First-principles data

Sc$_{6}$Ga$_{2}$O (space group Fm$\bar{3}$m), neutral Ga on the Sc site, 36-atom supercell, referenced to the pure elements / GGA-PBEsol / defect formation energy 0.48 eV
Sr$_{3}$AsBi (space group Pmmn) / r²SCAN / calculated smallest direct gap 1.188 eV
TaNbMo$_{2}$(010) (space group Cmm2), d$_{slab}$ = 11.4 Å / r²SCAN / density of states within about 0.2 eV of the Fermi level 0.775 states/eV per atom
ScMnCo$_{2}$C (space group P2/m) / r²SCAN / density of states within about 0.4 eV of the Fermi level 0.629 states/eV per atom / spin polarisation near the Fermi level -9.55 % / largest spin moment on one atom 2.265 μB
BaPbTi2O6 (space group Amm2), neutral Ti vacancy, 30-atom cell / ωB97X / calculated gap between filled and empty levels 5.798 eV
NbW$_{3}$MoC$_{5}$ (space group P3m1), neutral C vacancy (site 2 of 5), periodic cell with 40 atoms / r²SCAN / density of states within about 0.4 eV of the Fermi level 0.267 states/eV per atom
Nb$_{6}$WIr (space group Amm2) / HSE12s / density of states within about 0.4 eV of the Fermi level 0.614 states/eV per atom
Au$_{4}$Ga$_{3}$Sn$_{3}$ (space group P3m1) / GGA-PBEsol / density of states within about 0.4 eV of the Fermi level 0.342 states/eV per atom
VCrPd$_{6}$ (space group P4/mmm) / r²SCAN / density of states within about 0.4 eV of the Fermi level 0.964 states/eV per atom / spin polarisation near the Fermi level 48.89 % / largest spin moment on one atom 3.552 μB
GeGa$_{4}$Se$_{7}$ (space group Pc), neutral Ge vacancy, 48-atom supercell, referenced to the pure elements / PET-OMat-S (machine-learned potential) / defect formation energy 1.63 eV
Zr$_{6}$C$_{3}$O$_{2}$ (space group C2/m) / MACE-MPA-0 (machine-learned potential) (remark: without LO-TO splitting) / top optical phonon 557 cm-1
Ba$_{6}$PtAu$_{2}$Zn (space group R3) / GGA-PBEsol / density of states within about 0.4 eV of the Fermi level 0.786 states/eV per atom
Sr$_{2}$Ni$_{4}$GeSi (space group P$\bar{3}$m1), neutral Si on the Ni site (next to 3 Ge and 3 Ni), 32-atom supercell, referenced to the pure elements / r²SCAN / defect formation energy 0.08 eV
MgPbSn2Te4 (space group P2/m), Bi substituting for Pb, 1 in 4 / r²SCAN / calculated gap between filled and empty levels 0.000 eV / calculated widest gap near the Fermi level 0.243 eV
Ba$_{2}$OsHO$_{6}$ (space group Cm), Rb at the Ba position, 1/10 substitution / HSE12s (remark: not the ground state; doubtful) / calculated widest gap near the Fermi level 1.369 eV
Mo$_{2}$GaC(11$\bar{2}$0) (space group R3m), d$_{slab}$ = 7.5 Å / HSE (remark: doubtful: it includes the strain energy of another functional's geometry) / surface energy 2.42 J/m2